{"compound": "Sc2NbVO8", "space_group": "Amm2", "method": "MACE-MPA-0 (machine-learned potential)", "bulk modulus [GPa]": 76}